We ran PBE+D3(BJ) on a (11-20) film of GaAlSbBi (about 9 Å thick (on the ordered crystal's own axes), with P for the outermost Bi) and found that its electron affinity is 4.16 eV.
We ran mBJ on C substituting for N (site 1 of 2) in Li16Nb2N8O in R-3 (1 in 8) and found that its M$_{tot}$ per cell is 1 μ_B and its maximum site-projected spin moment is 0.407 μ_B.
When VNbN$_{2}$ in P3m1 is calculated with GGA-PBE, the a is 3.106 Å, the lattice parameter c is 5.720 Å, the D$_{calc}$ is 5.972 g/cm³, the avg. NN distance r$_{NN}$ is 1.908 Å and the closest atom–atom distance is 1.839 Å.
We ran SevenNet-0 (machine-learned potential) on a Ni$_{\mathrm{Pd}}$ center in Pd$_{2}$GdP$_{2}$ in I4/mmm (1 in 10) and found that its substitution energy is -0.04 eV.
We ran PBE+D2 on a Cu$_{\mathrm{Fe}}$ center (next to 8 Co) in NiCo$_{4}$Fe$_{5}$ in P4/mmm (20% Cu) and found that its mean density of states in a window of roughly ±0.4 eV centred on E$_{F}$ is 0.794 states/eV per atom, its spin polarization near the Fermi level is -57.90 %, its M$_{tot}$ per cell is 18.1 μ_B and its maximum site-projected spin moment is 2.745 μ_B.
When FeNi(10$\bar{1}$0) surface in R$\bar{3}$m (5.0 Å film) is calculated with GGA-PBEsol, the E$_{vac}$ − E$_{F}$ is 4.68 eV.
When rhombohedral Ni$_{3}$S$_{2}$ (under -3% of biaxial strain in the (0001) plane) is calculated with GGA-PBE, the a is 5.551 Å and the lattice parameter c is 7.313 Å. Experimentally, unstrained Ni3S2 (heazlewoodite, R32) has a = 5.741, c = 7.139 Å.
When scotlandite (PbSO$_{3}$) is calculated with LDA, the formation energy per atom is -1.61 eV/atom. In the lab, PbSO3 (phase not stated) shows a formation enthalpy of -669.9 kJ/mol (298 K).
We ran HSE on Ti$_{6}$ZrHfO$_{16}$ in P1 (remark: doubtful: the cells may differ in a second way, such as a distortion that only some of them made, so their differences needn't come from the stated change) and found that its theoretical band gap is 3.81 eV.
We ran GGA-PBEsol on hexagonal close-packed Ti(11$\bar{2}$0) surface (7.3 Å film) and found that its E$_{vac}$ − E$_{F}$ is 2.50 eV. In the lab, Ti (P63/mmc) shows a work function of 4.1 eV (photoelectric).
We ran LDA on the (10-10) surface of Rb2SnF6 in P-3m1 (5.4 Å film) and found that its theoretical lowest direct bandgap is 5.149 eV.
When a neutral Ti vacancy (site 2 of 2) in ZrTi4N5 in C2/m (30-atom cell, from the pure elements) is calculated with GGA-PBEsol, the energy of formation is 3.50 eV.